Calculated properties

With hybrid DFT (HSE06), we obtain for PbLaNaSeTe2 (Cmcm) a calculated band gap of 1.71 eV.

With DD-r2SCANH, we obtain for Ca2PbCl6 (C2/m) a calculated band gap of 6.12 eV.

Calculations on SrCaZn (P4/nmm) with HSEsol yield a calculated band gap of 0.00 eV.

With DFT-PBEsol, we obtain for In4Al2NSbAs4 (Pm) (+1% uniaxial strain along [100]) a calculated band gap of 0.00 eV.